## a-Al2O3/a-Si3N4 stack, mean line of the regular Si atoms inside the amorphous Si3N4 in a stack
HSE06 ΔSCF results
remark: one small model of the interface
Si 2p core level to amorphous Si3N4 VBM energy separation (calibrated to one measured peak): 100.40 eV

## encounter complex for gas-phase conversion of Ta(CH3)3Cl2 and AlH3 into TaH(CH3)3Cl and AlH2Cl by ligand exchange, singlet spin state
ωB97X-D3(BJ) results
entropy minus the summed entropies of the isolated reactants, all at 1 bar and 298 K: -159.4 J/(mol K)
additional inter-reactant Ta–Al bond distance: 2.84 angstrom
Ta–Al Mayer BO (additional inter-reactant bond): 0.34
additional inter-reactant C–Al bond distance: 2.10 angstrom
C–Al Mayer BO (additional inter-reactant bond): 0.60
sum of Hirshfeld charges on the atoms of the first reactant: 0.09 e

## isolated neutral O–Ti atom pair, state: lowest found, energy reference: free atoms
scalar-relativistic Hartree-Fock results
remark: not checked against measurements
interaction potential at an internuclear distance of 0.4 Å: 793.2 eV
interaction potential at an internuclear distance of 0.45 Å: 587.4 eV
interaction potential at an internuclear distance of 0.5 Å: 432.9 eV
interaction potential at an internuclear distance of 0.6 Å: 231.1 eV
interaction potential at an internuclear distance of 0.7 Å: 125.3 eV
interaction potential at an internuclear distance of 0.8 Å: 68.93 eV

## surface reaction between Zn(C2H5)* and IrCl3* giving Zn(C2H5)Cl* and IrCl2* on iridium (111)
rev-vdW-DF2 results
remark: this method missed its lab check
barrier height from the separately adsorbed reactants: 0.69 eV

## gas-phase reaction Ni(CH2CHCH2)Cp → Ni + cyclo[CH(CH2CHCH2)CHCHCHCH]
ωB97M-V//PBE0-D3(BJ) results
remark: not checked against measurements; unsure, as CCSD(T) disagrees; a ground state's spin is unsure
molar reaction enthalpy at 298 K: 315.2 kJ/mol

## amorphous In-Ga-Zn oxide (In:Ga:Zn = 1:3:6), O atom (bonded to 1 Ga and 2 Zn; 3.16 Å from the defect) at an O vacancy (charge 0; the missing O was bonded to 1 In, 2 Ga and 1 Zn; nearest metals Ga at 1.7 Å, Ga at 1.7 Å, Zn at 1.8 Å, In at 2.7 Å and Ga at 3.2 Å)
LAK on r2SCAN geometries results
remark: such values missed their lab check; a learned potential made the glass
¹⁷O quadrupole coupling C_Q (eQV_zz/h): 5.08 MHz

## amorphous mixed oxide of indium, gallium and zinc in the atomic proportions 2:1:2, O atom (bonded to 2 Ga and 1 Zn; 2.78 Å from the defect) at interstitial H (charge -1; as a hydroxyl; nearest metals Zn at 2.3 Å, Ga at 2.5 Å, Ga at 2.5 Å, Zn at 2.6 Å and Zn at 2.8 Å)
LAK on r2SCAN geometries results
remark: such values missed their lab check; a learned potential made the glass; metals trap two of the electrons, and in HSE06 such forms are almost never as stable as charge +1
¹⁷O quadrupole coupling C_Q (eQV_zz/h): 4.94 MHz

## Ruddlesden-Popper Sr3Hf2O7, (001) film at +2% biaxial strain, space group Cmc21, the ideal Ruddlesden-Popper cell's axes a ≤ b, single domain at 0 K and fixed strain
DFT (LDA) results
remark: not checked against measurements
avg. static dielectric constant κ: 27.8
static εr perpendicular to the film surface: 15.9
εa(0): 33.8
static permittivity in the b direction: 33.8
static permittivity parallel to the c axis: 15.9

## TiBr4 + HCOOH → Ti(HCOO)Br3 + HBr (gas-phase protonolysis)
ωB97M-V//ωB97X-D3(BJ) results
remark: this method missed its lab check on transition metals' reaction enthalpies
ΔH of reaction at 298 K: 18.8 kJ/mol
reaction Gibbs free energy (T = 100 °C, p = 1 bar): 20.6 kJ/mol
reaction Gibbs free energy (T = 200 °C, p = 1 bar): 20.8 kJ/mol
reaction Gibbs free energy (T = 300 °C, p = 1 bar): 20.8 kJ/mol
reaction Gibbs free energy (T = 400 °C, p = 1 bar): 20.7 kJ/mol

## N on O's site in amorphous In-Ga-Zn oxide (In:Ga:Zn = 1:4:1), at an O site originally bonded to Ga at 1.91 Å, Zn at 1.92 Å, In at 2.44 Å
DFT-HSE06 results
remark: a learned potential made the glass; not checked against measurements, and a related check on crystals missed; one site in one model
(1−/1+) CTL above the VBM: 2.07 eV

## one Sc atom on free-standing monolayer 1H-WSe2 with one Se vacancy in the upper face
RPBE on r2SCAN+rVV10 geometries results
remark: the same calculation in r2SCAN+rVV10 missed its lab check
binding energy at the global-minimum site with respect to the free atom, positive if bound: 3.97 eV
transition-state energy for penetration relative to the free atom: 0.49 eV
energy relative to an adatom on the pristine sheet at its deepest site: -3.07 eV
energy of the penetration transition state referenced to the adatom on the pristine sheet: 1.40 eV

## non-crystalline Ga-Zn oxide of metal composition Ga:Zn = 1:2, Zn atom (bonded to 4 O; 3.71 Å from the defect) at an O vacancy (charge 0; the missing O was bonded to 2 Ga and 2 Zn; nearest metals Ga at 1.6 Å, Ga at 1.7 Å, Zn at 2.6 Å, Zn at 2.8 Å and Zn at 3.3 Å)
DFT-r2SCAN results
remark: not checked against measurements; a learned potential made the glass; includes a lasting rearrangement of the glass; with the core hole its sign may differ
initial-state zinc 1s core-electron binding energy minus its mean value in the film without defects: -0.44 eV
initial-state Zn 1s core-level binding energy shift relative to the same atom in the defect-free structure: -0.14 eV